According to DFT (r2SCAN), Sc2HfNb3N6 [C2/m] has an ε2 at 3 eV excluding the intraband (Drude) term of 4.4 and an ε2 at 5 eV excluding the intraband (Drude) term of 5.0.